DFT results

Compound	Symmetry	Method	Calculated energy difference ΔEg between the smallest direct and fundamental band gaps in TASK [eV]
KSr₂TaO₅	I4/mcm	TASK	0.00
CaCd₂P₂	P-3m1	TASK	0.00